- Sc9Ni2Pd [Immm]: DFT (PBEsol) density of electronic states g(E) within roughly 0.4 eV on either side of the Fermi level 1.063 states/eV per atom, isotropic shear modulus μ (Hill approximation) 41.64 GPa, E$_{VRH}$ 104.8 GPa, largest normal-mode wavenumber at the simulation cell's Brillouin-zone center 252.4 cm⁻¹, Sc$_{3}$Ni–Sc$_{3}$Pd mixing energy (Immm endmembers as reference) 4.341 meV atom⁻¹, Poisson's ratio (Hill) 0.259
- cubic NbIrCo$_{4}$ [No. 216]: r2SCAN meta-GGA ΔE$_{f}$ -0.20 eV atom⁻¹
- monoclinic Ir$_{2}$Rh$_{2}$Cu [No. 8]: HSE06 hybrid DFT (remark: without LO-TO splitting) highest-frequency Γ mode without LO–TO splitting 231 cm⁻¹
- tetragonal In$_{4}$N$_{2}$PAs [No. 82], +3% biaxial strain in the (001) plane, other dimensions held: r2SCAN meta-GGA ⟨d$_{NN}$⟩ 2.336 Å, minimum first-shell coordination distance d$_{min}$ of In 2.236 Å, maximum distance from In to its first-shell neighbors 2.242 Å
- HfTiCu4In2 [P4/mmm]: HSE06 hybrid DFT (remark: without LO-TO splitting) highest-frequency Γ mode without LO–TO splitting 233 cm⁻¹
- TaAsP [P4/nmm]: DFT-LDA ΔE$_{f}$ -0.54 eV atom⁻¹
- rhombohedral Si$_{3}$C [No. 160]: r2SCAN meta-GGA ⟨d$_{NN}$⟩ 2.024 Å, minimum first-shell coordination distance d$_{min}$ of Si 1.912 Å, maximum distance from Si to its first-shell neighbors 2.340 Å
- Sr2AlGa3S4Se4 [Pm]: r2SCAN meta-GGA ΔE$_{f}$ -1.38 eV atom⁻¹